[r2SCAN meta-GGA] Ca₆Al₂O (space group C2/m): minimum Ca–O interatomic distance = 2.33 Å, minimum Ca–Al interatomic distance = 3.22 Å
[r2SCAN+rVV10] SrLaAuTe₂Se (space group Cmcm): EFG Vzz (Au) = -8.94 ×10²¹ V/m², EFG asymmetry (Au) = 0.56, modulus of the gold nuclear quadrupole coupling e²Qq/h = 118 MHz, highest Au NQR frequency = 62.1 MHz
[r2SCAN meta-GGA] Ni₃Pt₂Zn₄ (space group C2/m): EFG Vzz (Pt) = 10.3 ×10²¹ V/m², EFG asymmetry (Pt) = 0.41
[r2SCAN meta-GGA] Ni₂W(CN)₈ (space group I4/mcm): effective mass of the electron polaron = 3.1 m0, hole effective mass including the polaron correction = 1.9 m0